Relaxed structures from a DFT study of OOH adsorbed on Ru(0001) precovered with 9.8 CO per nm²

They can include metastable forms and reference structures, such as a clean host or a free molecule. Learned potentials proposed many of the starting structures, and made any amorphous part.

A slab (C10HO12Ru64), relaxed in rev-vdW-DF2 with the first 32 atoms held:
87
Lattice="10.8425 0 0 -5.4212 9.3898 0 0 0 22.5" pbc="T T F"
Ru 0 1.565 6
Ru 2.711 1.565 6
Ru 5.421 1.565 6
Ru 8.132 1.565 6
Ru -1.355 3.912 6
Ru 1.355 3.912 6
Ru 4.066 3.912 6
Ru 6.777 3.912 6
Ru -2.711 6.26 6
Ru 0 6.26 6
Ru 2.711 6.26 6
Ru 5.421 6.26 6
Ru -4.066 8.607 6
Ru -1.355 8.607 6
Ru 1.355 8.607 6
Ru 4.066 8.607 6
Ru 1.355 0.783 8.138
Ru 4.066 0.783 8.138
Ru 6.777 0.783 8.138
Ru 9.487 0.783 8.138
Ru 0 3.13 8.138
Ru 2.711 3.13 8.138
Ru 5.421 3.13 8.138
Ru 8.132 3.13 8.138
Ru -1.355 5.477 8.138
Ru 1.355 5.477 8.138
Ru 4.066 5.477 8.138
Ru 6.777 5.477 8.138
Ru -2.711 7.825 8.138
Ru 0 7.825 8.138
Ru 2.711 7.825 8.138
Ru 5.421 7.825 8.138
Ru 8.127 1.578 10.228
Ru 1.361 3.904 10.24
Ru 4.073 3.914 10.227
Ru 6.786 3.9 10.23
Ru -0.011 6.257 10.239
Ru -4.064 8.602 10.212
Ru 1.372 8.603 10.237
Ru 0.018 1.568 10.258
Ru 2.718 1.56 10.295
Ru 5.422 1.556 10.261
Ru -1.351 3.909 10.251
Ru -2.691 6.265 10.264
Ru 2.724 6.265 10.252
Ru 5.411 6.261 10.269
Ru -1.354 8.608 10.294
Ru 4.063 8.584 10.266
Ru 1.344 0.814 12.389
Ru 4.062 0.804 12.399
Ru 6.796 0.808 12.411
Ru 9.465 0.784 12.356
Ru 0.023 3.111 12.423
Ru 2.677 3.127 12.401
Ru 5.451 3.123 12.409
Ru 8.129 3.128 12.368
Ru -1.362 5.49 12.385
Ru 1.355 5.487 12.357
Ru 4.064 5.502 12.43
Ru 6.793 5.451 12.362
Ru -2.686 7.779 12.404
Ru -0.016 7.797 12.429
Ru 2.741 7.81 12.393
Ru 5.392 7.814 12.396
O -4.055 8.614 13.601
C 1.39 2.45 13.929
C -1.278 3.864 13.852
C 4.113 3.884 13.867
C 4.101 6.93 13.944
C 1.225 8.694 13.882
C 6.509 2.215 13.961
C -1.249 7.23 13.964
O 3.988 0.678 14.322
C 9.495 0.747 14.277
C 1.363 5.513 14.28
C 6.819 5.489 14.284
H 3.544 1.388 14.829
O -1.398 3.902 15.028
O 1.415 2.331 15.104
O 6.633 2.27 15.126
O 4.06 3.859 15.05
O 4.106 7.031 15.117
O -1.361 7.139 15.127
O 1.342 8.635 15.053
O 9.528 0.725 15.423
O 1.365 5.519 15.427
O 6.827 5.524 15.43

A slab (C10HO12Ru64), relaxed in rev-vdW-DF2 with the first 32 atoms held:
87
Lattice="10.8425 0 0 -5.4212 9.3898 0 0 0 22.5" pbc="T T F"
Ru 0 1.565 6
Ru 2.711 1.565 6
Ru 5.421 1.565 6
Ru 8.132 1.565 6
Ru -1.355 3.912 6
Ru 1.355 3.912 6
Ru 4.066 3.912 6
Ru 6.777 3.912 6
Ru -2.711 6.26 6
Ru 0 6.26 6
Ru 2.711 6.26 6
Ru 5.421 6.26 6
Ru -4.066 8.607 6
Ru -1.355 8.607 6
Ru 1.355 8.607 6
Ru 4.066 8.607 6
Ru 1.355 0.783 8.138
Ru 4.066 0.783 8.138
Ru 6.777 0.783 8.138
Ru 9.487 0.783 8.138
Ru 0 3.13 8.138
Ru 2.711 3.13 8.138
Ru 5.421 3.13 8.138
Ru 8.132 3.13 8.138
Ru -1.355 5.477 8.138
Ru 1.355 5.477 8.138
Ru 4.066 5.477 8.138
Ru 6.777 5.477 8.138
Ru -2.711 7.825 8.138
Ru 0 7.825 8.138
Ru 2.711 7.825 8.138
Ru 5.421 7.825 8.138
Ru -0.006 1.572 10.232
Ru -1.341 3.898 10.227
Ru 1.361 3.906 10.249
Ru 4.065 3.899 10.238
Ru 6.784 3.919 10.236
Ru 2.708 6.26 10.24
Ru -1.356 8.604 10.215
Ru 4.078 8.605 10.227
Ru 2.731 1.57 10.261
Ru 5.431 1.56 10.296
Ru 8.13 1.561 10.263
Ru -2.728 6.263 10.269
Ru 0.016 6.265 10.261
Ru 5.439 6.259 10.253
Ru -4.064 8.591 10.267
Ru 1.358 8.607 10.291
Ru 1.343 0.805 12.36
Ru 4.044 0.828 12.402
Ru 6.795 0.766 12.396
Ru 9.498 0.812 12.402
Ru -0.003 3.126 12.367
Ru 2.72 3.116 12.391
Ru 5.391 3.129 12.431
Ru 8.161 3.133 12.416
Ru -1.36 5.453 12.36
Ru 1.352 5.506 12.419
Ru 4.076 5.471 12.356
Ru 6.781 5.511 12.399
Ru -2.736 7.803 12.395
Ru 0.025 7.796 12.39
Ru 2.692 7.795 12.398
Ru 5.442 7.811 12.428
O -1.34 8.607 13.593
C 6.803 3.728 13.892
C 1.389 3.966 13.851
C 1.469 7.024 13.931
C 6.695 7.107 13.944
C 4.067 8.62 13.861
C 9.235 2.199 13.958
C 4.248 2.369 13.962
C 1.382 0.8 14.282
O 6.637 0.765 14.319
C -1.373 5.494 14.281
C 4.103 5.462 14.28
H 7.1 0.068 14.826
O 1.324 3.878 15.029
O 4.014 8.628 15.046
O 4.131 2.305 15.127
O 9.354 2.256 15.124
O 6.791 3.871 15.062
O -4.057 7.069 15.117
O 1.377 7.093 15.106
O 1.411 0.787 15.428
O -1.375 5.532 15.427
O 4.11 5.461 15.426

A slab (C10HO12Ru64), relaxed in rev-vdW-DF2 with the first 32 atoms held:
87
Lattice="10.8425 0 0 -5.4212 9.3898 0 0 0 22.5" pbc="T T F"
Ru 0 1.565 6
Ru 2.711 1.565 6
Ru 5.421 1.565 6
Ru 8.132 1.565 6
Ru -1.355 3.912 6
Ru 1.355 3.912 6
Ru 4.066 3.912 6
Ru 6.777 3.912 6
Ru -2.711 6.26 6
Ru 0 6.26 6
Ru 2.711 6.26 6
Ru 5.421 6.26 6
Ru -4.066 8.607 6
Ru -1.355 8.607 6
Ru 1.355 8.607 6
Ru 4.066 8.607 6
Ru 1.355 0.783 8.138
Ru 4.066 0.783 8.138
Ru 6.777 0.783 8.138
Ru 9.487 0.783 8.138
Ru 0 3.13 8.138
Ru 2.711 3.13 8.138
Ru 5.421 3.13 8.138
Ru 8.132 3.13 8.138
Ru -1.355 5.477 8.138
Ru 1.355 5.477 8.138
Ru 4.066 5.477 8.138
Ru 6.777 5.477 8.138
Ru -2.711 7.825 8.138
Ru 0 7.825 8.138
Ru 2.711 7.825 8.138
Ru 5.421 7.825 8.138
Ru 8.128 1.578 10.228
Ru 1.361 3.904 10.239
Ru 4.074 3.915 10.227
Ru 6.786 3.899 10.229
Ru -0.01 6.257 10.239
Ru -4.064 8.602 10.212
Ru 1.372 8.603 10.237
Ru 0.018 1.569 10.258
Ru 2.719 1.56 10.294
Ru 5.422 1.557 10.263
Ru -1.35 3.909 10.251
Ru -2.691 6.265 10.264
Ru 2.724 6.265 10.253
Ru 5.411 6.262 10.269
Ru -1.353 8.608 10.294
Ru 4.064 8.584 10.267
Ru 1.345 0.815 12.39
Ru 4.063 0.802 12.398
Ru 6.797 0.808 12.411
Ru 9.466 0.784 12.356
Ru 0.024 3.111 12.422
Ru 2.679 3.128 12.402
Ru 5.452 3.124 12.411
Ru 8.13 3.128 12.369
Ru -1.361 5.491 12.385
Ru 1.356 5.486 12.356
Ru 4.066 5.503 12.428
Ru 6.793 5.451 12.361
Ru -2.685 7.78 12.404
Ru -0.014 7.798 12.428
Ru 2.742 7.809 12.396
Ru 5.395 7.814 12.395
O -4.054 8.615 13.602
C 1.396 2.453 13.929
C -1.285 3.86 13.851
C 4.108 3.878 13.867
C 4.091 6.94 13.943
C 1.232 8.692 13.881
C 6.509 2.215 13.962
C -1.25 7.23 13.964
O 3.991 0.675 14.321
C 9.501 0.748 14.277
C 1.361 5.511 14.28
C 6.817 5.494 14.283
H 3.542 1.383 14.825
O -1.4 3.902 15.028
O 1.417 2.332 15.104
O 6.631 2.266 15.128
O 4.059 3.863 15.05
O 4.101 7.033 15.117
O -1.361 7.14 15.127
O 1.344 8.633 15.054
O 9.536 0.727 15.423
O 1.363 5.517 15.427
O 6.824 5.531 15.429

A slab (C10HO12Ru64), relaxed in rev-vdW-DF2 with the first 32 atoms held:
87
Lattice="10.8425 0 0 -5.4212 9.3898 0 0 0 22.5" pbc="T T F"
Ru 0 1.565 6
Ru 2.711 1.565 6
Ru 5.421 1.565 6
Ru 8.132 1.565 6
Ru -1.355 3.912 6
Ru 1.355 3.912 6
Ru 4.066 3.912 6
Ru 6.777 3.912 6
Ru -2.711 6.26 6
Ru 0 6.26 6
Ru 2.711 6.26 6
Ru 5.421 6.26 6
Ru -4.066 8.607 6
Ru -1.355 8.607 6
Ru 1.355 8.607 6
Ru 4.066 8.607 6
Ru 1.355 0.783 8.138
Ru 4.066 0.783 8.138
Ru 6.777 0.783 8.138
Ru 9.487 0.783 8.138
Ru 0 3.13 8.138
Ru 2.711 3.13 8.138
Ru 5.421 3.13 8.138
Ru 8.132 3.13 8.138
Ru -1.355 5.477 8.138
Ru 1.355 5.477 8.138
Ru 4.066 5.477 8.138
Ru 6.777 5.477 8.138
Ru -2.711 7.825 8.138
Ru 0 7.825 8.138
Ru 2.711 7.825 8.138
Ru 5.421 7.825 8.138
Ru 8.127 1.578 10.228
Ru 1.361 3.904 10.239
Ru 4.072 3.914 10.228
Ru 6.786 3.899 10.23
Ru -0.011 6.257 10.239
Ru -4.065 8.602 10.213
Ru 1.372 8.602 10.236
Ru 0.019 1.567 10.258
Ru 2.717 1.56 10.295
Ru 5.422 1.556 10.262
Ru -1.351 3.908 10.251
Ru -2.692 6.264 10.264
Ru 2.724 6.265 10.252
Ru 5.411 6.261 10.269
Ru -1.354 8.608 10.294
Ru 4.063 8.584 10.267
Ru 1.343 0.815 12.392
Ru 4.065 0.803 12.398
Ru 6.795 0.806 12.41
Ru 9.466 0.784 12.356
Ru 0.022 3.111 12.419
Ru 2.676 3.127 12.401
Ru 5.452 3.122 12.409
Ru 8.128 3.127 12.368
Ru -1.362 5.489 12.386
Ru 1.354 5.486 12.356
Ru 4.064 5.5 12.431
Ru 6.792 5.452 12.362
Ru -2.685 7.78 12.405
Ru -0.016 7.797 12.429
Ru 2.742 7.809 12.395
Ru 5.393 7.813 12.396
O -4.054 8.612 13.601
C 1.398 2.445 13.931
C -1.282 3.865 13.851
C 4.113 3.886 13.864
C 4.092 6.931 13.945
C 1.227 8.692 13.882
C 6.512 2.216 13.96
C -1.253 7.232 13.964
O 3.978 0.676 14.32
C 9.495 0.747 14.277
C 1.361 5.51 14.28
C 6.818 5.489 14.284
H 3.645 1.442 14.83
O -1.396 3.901 15.027
O 4.061 3.851 15.049
O 1.409 2.335 15.106
O 6.632 2.268 15.126
O 4.102 7.03 15.118
O -1.361 7.141 15.128
O 1.342 8.634 15.054
O 9.527 0.725 15.423
O 1.363 5.517 15.427
O 6.825 5.523 15.43

A slab (C10HO12Ru64), relaxed in rev-vdW-DF2 with the first 32 atoms held:
87
Lattice="10.8425 0 0 -5.4212 9.3898 0 0 0 22.5" pbc="T T F"
Ru 0 1.565 6
Ru 2.711 1.565 6
Ru 5.421 1.565 6
Ru 8.132 1.565 6
Ru -1.355 3.912 6
Ru 1.355 3.912 6
Ru 4.066 3.912 6
Ru 6.777 3.912 6
Ru -2.711 6.26 6
Ru 0 6.26 6
Ru 2.711 6.26 6
Ru 5.421 6.26 6
Ru -4.066 8.607 6
Ru -1.355 8.607 6
Ru 1.355 8.607 6
Ru 4.066 8.607 6
Ru 1.355 0.783 8.138
Ru 4.066 0.783 8.138
Ru 6.777 0.783 8.138
Ru 9.487 0.783 8.138
Ru 0 3.13 8.138
Ru 2.711 3.13 8.138
Ru 5.421 3.13 8.138
Ru 8.132 3.13 8.138
Ru -1.355 5.477 8.138
Ru 1.355 5.477 8.138
Ru 4.066 5.477 8.138
Ru 6.777 5.477 8.138
Ru -2.711 7.825 8.138
Ru 0 7.825 8.138
Ru 2.711 7.825 8.138
Ru 5.421 7.825 8.138
Ru 5.422 1.56 10.249
Ru 8.141 1.562 10.249
Ru 6.783 3.9 10.248
Ru -2.697 6.264 10.243
Ru -0.005 6.269 10.243
Ru 2.725 6.266 10.243
Ru 5.417 6.266 10.242
Ru -4.058 8.604 10.239
Ru 0.013 1.565 10.258
Ru 2.709 1.567 10.261
Ru -1.348 3.907 10.27
Ru 1.362 3.891 10.252
Ru 4.071 3.906 10.27
Ru -1.348 8.595 10.257
Ru 1.362 8.6 10.258
Ru 4.069 8.596 10.259
Ru 6.78 5.476 12.349
Ru 1.358 0.823 12.351
Ru 4.038 0.791 12.381
Ru 6.778 0.817 12.356
Ru 9.522 0.794 12.381
Ru 0.038 3.109 12.366
Ru 2.671 3.106 12.365
Ru 5.449 3.103 12.398
Ru 8.111 3.106 12.393
Ru -1.349 5.493 12.409
Ru 1.358 5.451 12.353
Ru 4.068 5.492 12.409
Ru -2.679 7.8 12.434
Ru -0.021 7.803 12.426
Ru 2.742 7.799 12.432
Ru 5.401 7.804 12.43
C -1.338 3.992 13.818
C 4.083 3.996 13.816
C 1.368 8.559 13.819
O 6.78 2.304 13.873
C -4.054 8.469 13.851
C -1.351 7.124 13.963
C 4.031 7.135 13.965
C 3.986 0.832 14.291
C 9.578 0.837 14.291
C 1.36 5.427 14.274
C 6.779 5.447 14.273
O -1.294 3.848 14.994
O 4.001 3.841 14.989
O -4.063 8.722 15.008
O 1.359 8.779 14.997
O -1.341 7.067 15.139
O 4.058 7.071 15.141
O 6.773 2.279 15.345
O 3.97 0.838 15.441
O 9.597 0.846 15.44
O 1.36 5.429 15.422
O 6.777 5.441 15.42
H 6.778 1.3 15.508
